Computed values

2H-aluminum nitride, Os-for-Al substitution, spin-polarized, total moment 0 μB at charge state +1 and 1 μB at charge state 0 by HISS (remark: such values missed their lab check) → emission FWHM at 0 K for electron capture in charge state +1 0.54 eV, emission bandwidth at 0 K for hole capture by a center of charge 0 0.55 eV
m-hafnium oxide, Si-for-Hf substitution next to a Nb-for-Hf substitution, total spin moment of 1 μB in the 0 charge state and 2 μB in the -1 charge state, with a metastable structure in the 0 charge state by r2SCAN meta-GGA (remark: the host also self-traps holes; such values missed their lab check) → emission bandwidth at 0 K for hole capture by a center of charge -1 0.52 eV